tetragonal La₂ThS₄ (space group I4̄2d, No. 122); r2SCAN meta-GGA; E_form -2.31 eV atom⁻¹
tetragonal KLi₂NbS₄ (space group I4̄2m, No. 121); r2SCAN meta-GGA; E_form -1.37 eV atom⁻¹
Na3HgTl (space group R3m); r2SCAN meta-GGA; E_form -0.17 eV atom⁻¹
tetragonal CsCuMgSe₂ (space group I4̄m2, No. 119); HSE06 hybrid DFT; E_form -1.13 eV atom⁻¹
PbBi (space group P4/mmm); r2SCAN meta-GGA; E_form 0.07 eV atom⁻¹
hexagonal ThOs₃Al₂ (space group P6/mmm, No. 191); GGA-PBE; E_form -0.28 eV atom⁻¹
NaZn4N3 (space group P-3m1); r2SCAN meta-GGA; E_form -0.06 eV atom⁻¹
tetragonal SrCu₂P₂ (space group I4/mmm, No. 139); r2SCAN meta-GGA; E_form -0.64 eV atom⁻¹
rhombohedral KF₃ (space group R3̄m, No. 166); r2SCAN+rVV10; E_form -1.61 eV atom⁻¹
cubic NiHg (space group Pm3̄m, No. 221); r2SCAN meta-GGA; E_form 0.23 eV atom⁻¹
Ba5O4S (space group C2/m); rev-vdW-DF2; E_form -2.57 eV atom⁻¹
orthorhombic RaBaPb (space group Pnma, No. 62); HSE06 hybrid DFT; E_form -0.58 eV atom⁻¹
cubic PoTe (space group Fm3̄m, No. 225); r2SCAN meta-GGA; E_form 0.04 eV atom⁻¹
vacancy-ordered double perovskite Rb₂PtBr₆; r2SCAN+rVV10; E_form -1.19 eV atom⁻¹
Mg2Ga2Se2S3 (space group P-3m1); r2SCAN+rVV10; E_form -1.18 eV atom⁻¹
monoclinic LiCdInSe₃ (space group Cm, No. 8); r2SCAN+rVV10; E_form -0.92 eV atom⁻¹
tetragonal RbInH₄ (space group I4₁/a, No. 88); r2SCAN meta-GGA; E_form -0.13 eV atom⁻¹
ScAl2C2 (space group P-3m1); r2SCAN meta-GGA; E_form -0.44 eV atom⁻¹
Na4WMo3O14 (space group P21); r2SCAN+rVV10; E_form -2.23 eV atom⁻¹
tetragonal Y₂SbO₂ (space group I4/mmm, No. 139); r2SCAN+rVV10; E_form -3.02 eV atom⁻¹
cubic LiRaCl₃ (space group Pm3̄m, No. 221); r2SCAN meta-GGA; E_form -2.55 eV atom⁻¹
Ruddlesden-Popper Sr₂HfO₄; HSE06 hybrid DFT; E_form -3.23 eV atom⁻¹
monoclinic ScOF; vdW-DF3-opt2; E_form -3.97 eV atom⁻¹
trigonal Hf₂CSb₂ (space group P3̄m1, No. 164); r2SCAN+rVV10; E_form -0.69 eV atom⁻¹
rhombohedral Bi2Te3 (space group R-3m); rev-vdW-DF2; E_form -0.21 eV atom⁻¹ [experiment: formation enthalpy = -77.4 kJ/mol, or -0.16 eV/atom (298 K)]
Li7Ge2 (space group P-3m1); GGA-PBEsol; E_form -0.34 eV atom⁻¹
rhombohedral NaCa₂Sb (space group R3̄m, No. 166); HSE06 hybrid DFT; E_form -0.55 eV atom⁻¹
monoclinic CaHg₂B₆O₁₂ (space group C2, No. 5); HSE06 hybrid DFT; E_form -2.19 eV atom⁻¹
orthorhombic CdSeO₄ (space group Pmn2₁, No. 31); r2SCAN meta-GGA; E_form -0.98 eV atom⁻¹ [experiment: CdSeO4 (phase not stated): formation enthalpy = -151.3 kcal/mol (298 K)]
orthorhombic RbOCN (space group Cmc2₁, No. 36); r2SCAN meta-GGA; E_form -1.06 eV atom⁻¹
Nb4CoBe (space group P4/mbm); r2SCAN meta-GGA; E_form -0.09 eV atom⁻¹
HgZr2N2Se2 (space group P-3m1); r2SCAN meta-GGA; E_form -1.27 eV atom⁻¹